When Au2YCa (Fm-3m) is calculated with r2SCAN meta-GGA, the net magnetic moment is 0.00 μB/atom.

When Cd3Y (Fm-3m) is calculated with DFT (PBEsol), the formation energy is -0.32 eV/atom.

When ZnBe(CN2)2 (C222) is calculated with r²SCAN, of the electrons alone, at long wavelengths, the refractive index is 1.883 and the birefringence is 0.633.

When Rh4SrNaB4 (F222) is calculated with linear response in r²SCAN, the electron-phonon coupling λ is 0.27.